First-principles data

Sr2Cu3O5 (Immm)
functional: MACE-MPA-0 (machine-learned potential)
ΔE_f: -1.58 eV atom⁻¹